First-principles data

| Formula | Symmetry | System | Functional | Remark | Result |
|---|---|---|---|---|---|
| monoclinic MoSi₂O₆ | C2/c, no. 15 | (111̄) surface plane, outermost layer O, subsurface Si | r2SCAN+U | - | position of filled surface states above the valence band edge 0.22 eV; mean of the two principal surface stresses (tension positive) -0.5 N/m |
| orthorhombic Ti₃Sn₂O₁₀ | Cmm2, no. 35 | (100) surface plane, outermost layer 5 O, subsurface Ti₆Sn₄O₁₀ | r2SCAN | - | position of filled surface states above the valence band edge 0.12 eV; mean of the two principal surface stresses (tension positive) 1.0 N/m |
| Rb2KFeF6 | Fm-3m | (110) surface, ending in 2 F over Rb2KFeF2 | r2SCAN+U | - | position of filled surface states above the valence band edge 0.57 eV; mean of the two principal surface stresses (tension positive) 0.2 N/m |
| X2-yttrium monosilicate | - | (110) surface plane, outermost layer SiO₂, subsurface O | r2SCAN | - | position of filled surface states above the valence band edge 0.46 eV; offset of the empty surface band minimum below the bulk CBM 0.53 eV; mean of the two principal surface stresses (tension positive) 0.9 N/m |
| cubic ordered Mg₀.₇₅Cd₀.₂₅Se | P4̄3m, no. 215 | (210) surface plane, outermost layer a half layer of Mg, subsurface 2 Se | r2SCAN+rVV10 | - | position of filled surface states above the valence band edge 0.45 eV; mean of the two principal surface stresses (tension positive) 0.4 N/m |
| orthorhombic Berthollet's salt (KClO₃) | Pnma, no. 62 | (011) surface plane, outermost layer O, subsurface K | r2SCAN | - | position of filled surface states above the valence band edge 0.21 eV; mean of the two principal surface stresses (tension positive) 0.2 N/m |
| orthorhombic Bi₃GaS₆ | Cmc2₁, no. 36 | (010) surface plane, outermost layer 2 S, subsurface S | r2SCAN+rVV10 | - | position of filled surface states above the valence band edge 0.22 eV; offset of the empty surface band minimum below the bulk CBM 0.23 eV; mean of the two principal surface stresses (tension positive) 0.4 N/m |
| Rb2LiDyBr6 | Fm-3m | (110) surface, ending in half a plane of Br over Rb2LiDyBr2 | r2SCAN+rVV10 | 4f levels left out | position of filled surface states above the valence band edge 0.43 eV; mean of the two principal surface stresses (tension positive) 0.0 N/m |
| monoclinic SrSi(AsO₄)₂ | C2/m, no. 12 | (112) surface plane, outermost layer O, subsurface O and As | r2SCAN | - | position of filled surface states above the valence band edge 0.99 eV; mean of the two principal surface stresses (tension positive) 0.3 N/m |
| Nd3Si2S8Br | C2/c | (110) surface, ending in half a plane of Br over Nd | r2SCAN | 4f levels left out | position of filled surface states above the valence band edge 0.32 eV; offset of the empty surface band minimum below the bulk CBM 0.20 eV; mean of the two principal surface stresses (tension positive) 0.0 N/m |
| orthorhombic caesium tetrabromozincate (Cs₂ZnBr₄) | Pnma, no. 62 | (001) surface plane, outermost layer Cs, subsurface 2 Br | r2SCAN+rVV10 | - | position of filled surface states above the valence band edge 0.14 eV; mean of the two principal surface stresses (tension positive) 0.1 N/m |
| orthorhombic C₁₂H₁₂HoNaO₁₂ | C222₁, no. 20 | (110) surface plane, outermost layer 2 H (out of H₂O), subsurface O (out of H₂O) and H | r2SCAN+rVV10 | 4f levels left out | position of filled surface states above the valence band edge 0.10 eV; mean of the two principal surface stresses (tension positive) 0.4 N/m |
| tetragonal CsSbClF₃ | I4̄2m, no. 121 | (100) surface plane, outermost layer 2 F, subsurface Sb₂Cl, a half layer of F, a half layer of F and Cs₄Cl₂ | r2SCAN | - | position of filled surface states above the valence band edge 0.20 eV; mean of the two principal surface stresses (tension positive) 0.0 N/m |
| Na4Ge2Se5 | P-1 | (001) surface, ending in half a plane of Na over Se | r2SCAN+rVV10 | - | position of filled surface states above the valence band edge 0.16 eV; mean of the two principal surface stresses (tension positive) -0.2 N/m |
| hexagonal Ba₃Co(CN)₃ | P6₃/m, no. 176 | (0001) surface plane, outermost layer Ba3Co(CN)3, subsurface Ba3Co(CN)3 | r2SCAN | - | position of filled surface states above the valence band edge 0.39 eV; offset of the empty surface band minimum below the bulk CBM 0.14 eV; mean of the two principal surface stresses (tension positive) 0.7 N/m |
| BaCu4S3 | Cmcm | (010) surface, ending in Ba over 2 S | r2SCAN | - | position of filled surface states above the valence band edge 0.19 eV; mean of the two principal surface stresses (tension positive) -0.7 N/m |
| olivine Mn₂GeS₄ | - | (010) surface plane, outermost layer a half layer of Mn, subsurface S | r2SCAN | - | position of filled surface states above the valence band edge 0.17 eV; offset of the empty surface band minimum below the bulk CBM 0.26 eV; mean of the two principal surface stresses (tension positive) -0.2 N/m |
| monoclinic ordered MgSiAs₀.₅P₁.₅ | C2, no. 5 | (001) surface plane, outermost layer a half layer of As, subsurface Mg | r2SCAN | - | position of filled surface states above the valence band edge 0.45 eV; mean of the two principal surface stresses (tension positive) 2.6 N/m |
| MgP2O6 | C2/c | (100) surface, ending in 2 O over P and O | r2SCAN | - | position of filled surface states above the valence band edge 2.44 eV; mean of the two principal surface stresses (tension positive) -0.3 N/m |
| triclinic calcium arsenate fluoride apatite | - | (101) surface plane, outermost layer a half layer of O, subsurface Ca, a half layer of O and O | r2SCAN | - | position of filled surface states above the valence band edge 0.33 eV; offset of the empty surface band minimum below the bulk CBM 0.14 eV; mean of the two principal surface stresses (tension positive) -0.6 N/m |
| monoclinic distrontium divanadate (Sr₂V₂O₇) | C2/m, no. 12 | (111̄) surface plane, outermost layer 2 O, subsurface V | r2SCAN | - | position of filled surface states above the valence band edge 0.35 eV; mean of the two principal surface stresses (tension positive) 1.4 N/m |
| Ba4YSbO8 | Cmmm | (010) surface, ending in O over Ba2O | r2SCAN | - | position of filled surface states above the valence band edge 0.20 eV; mean of the two principal surface stresses (tension positive) 1.6 N/m |
| MnC6O6N2H6S2F6 | P-1 | (021) surface, ending in ON over F | r2SCAN+U+rVV10 | - | position of filled surface states above the valence band edge 0.33 eV; offset of the empty surface band minimum below the bulk CBM 3.03 eV; mean of the two principal surface stresses (tension positive) 0.1 N/m |
| orthorhombic KTlBr₄ | Pnna, no. 52 | (101) surface plane, outermost layer Br, subsurface Tl, Br, Br, Br and K | r2SCAN+rVV10 | - | position of filled surface states above the valence band edge 0.34 eV; mean of the two principal surface stresses (tension positive) 0.1 N/m |